formula & space group & theory & remark & ratio of bulk modulus to shear modulus & longitudinal wave velocity [km/s] & shear-wave speed c$_s$ [km/s] & mean sound velocity v$_m$ [km/s] & Debye temperature θ$_D$ [K] & minimum lattice contribution to the thermal conductivity [W/(m K)] \\
\hline
Co$_2$La & R3m & DFT (r2SCAN) & metallic, and in good metals electrons carry most of the heat & 2.54 & 3.73 & 1.89 & 2.12 & 247 & 0.64 \\
BiBaIO$_6$ & P312 & DFT (r2SCAN) & - & 3.28 & 4.12 & 1.92 & 2.16 & 248 & 0.66 \\
AuIrLa$_2$ & P2$_1$/m & DFT (r2SCAN) & metallic, and in good metals electrons carry most of the heat & 3.87 & 3.07 & 1.34 & 1.52 & 152 & 0.36 \\
WCrInO$_6$ & P$\bar{3}$1c & r2SCAN+U & - & 2.15 & 6.40 & 3.43 & 3.83 & 507 & 1.5 \\
SCBO & I$\bar{4}$2m & DFT (r2SCAN) & - & 2.49 & 5.44 & 2.78 & 3.12 & 402 & 1.2 \\
Al$_4$CuCo$_3$ & P4/mmm & DFT (r2SCAN) & metallic, and in good metals electrons carry most of the heat & 1.51 & 7.12 & 4.22 & 4.68 & 612 & 1.7 \\
HfRhSn & P-62c & DFT (r2SCAN) & metallic, and in good metals electrons carry most of the heat & 2.25 & 4.65 & 2.46 & 2.75 & 309 & 0.76 \\
Ga$_3$Ir$_2$Sr$_2$ & C2/m & DFT (r2SCAN) & metallic, and in good metals electrons carry most of the heat & 2.17 & 3.95 & 2.11 & 2.36 & 253 & 0.59 \\
PtPd$_7$ & Fm$\bar{3}$m & DFT (r2SCAN) & metallic, and in good metals electrons carry most of the heat & 3.42 & 4.52 & 2.07 & 2.34 & 282 & 0.79 \\
WCoCa$_2$O$_6$ & P2$_1$/c & r2SCAN+U & - & 2.17 & 6.49 & 3.47 & 3.87 & 509 & 1.5 \\
InHg$_2$CuS$_4$ & Pmn2$_1$ & DFT (r2SCAN) & - & 3.24 & 3.81 & 1.78 & 2.01 & 208 & 0.50 \\
Al$_2$ZrY & Pmmm & DFT (r2SCAN) & metallic, and in good metals electrons carry most of the heat & 1.68 & 5.61 & 3.23 & 3.59 & 386 & 0.88 \\
Pt$_7$Rh$_3$ & C2/m & DFT (r2SCAN) & metallic, and in good metals electrons carry most of the heat & 2.57 & 4.45 & 2.25 & 2.53 & 305 & 0.82 \\
Ni2PdGe4 & R-3m & DFT (r2SCAN) & metallic, and in good metals electrons carry most of the heat & 2.54 & 5.09 & 2.58 & 2.89 & 348 & 0.93 \\
Ca5VO6 & C2/m & r2SCAN+U & - & 1.46 & 8.05 & 4.81 & 5.33 & 674 & 1.8 \\
Sc3WMn8 & P1 & DFT (r2SCAN) & metallic, and in good metals electrons carry most of the heat & 1.10 & 4.96 & 3.18 & 3.49 & 414 & 1.0 \\
Ga$_2$Ni$_2$Ca & P4/nmm & DFT (r2SCAN) & metallic, and in good metals electrons carry most of the heat & 4.09 & 4.63 & 1.99 & 2.25 & 263 & 0.74 \\
TiTe & I41md & DFT (r2SCAN) & metallic, and in good metals electrons carry most of the heat & 1.62 & 5.05 & 2.94 & 3.26 & 351 & 0.79 \\
κ-NiMo$_4$Hf$_9$ & - & DFT (r2SCAN) & metallic, and in good metals electrons carry most of the heat & 2.71 & 4.23 & 2.10 & 2.36 & 260 & 0.65 \\
LaBN$_2$ & P$\bar{1}$ & DFT (r2SCAN) & - & 2.12 & 6.00 & 3.23 & 3.61 & 459 & 1.3 \\
CoMg$_{30}$CaO$_{32}$ & P4/mmm & r2SCAN+U & - & 1.28 & 9.56 & 5.91 & 6.52 & 918 & 2.7 \\
RhAgRb$_2$F$_6$ & Fm$\bar{3}$m & DFT (r2SCAN) & - & 3.11 & 4.02 & 1.91 & 2.15 & 252 & 0.68 \\
Sc2Ni4P3 & P-62m & DFT (r2SCAN) & metallic, and in good metals electrons carry most of the heat & 1.94 & 7.00 & 3.87 & 4.31 & 547 & 1.5 \\
Zr$_2$O$_9$As$_2$ & C2/m & DFT (r2SCAN) & - & 1.86 & 5.54 & 3.10 & 3.45 & 423 & 1.1 \\